Calculations on C17H14O3 (P-1) with r²SCAN+rVV10 yield a nearest neighbours (C–H) of 1.08 Å, a nearest neighbours (C–O) of 1.23 Å and a nearest neighbours (C–C) of 1.35 Å.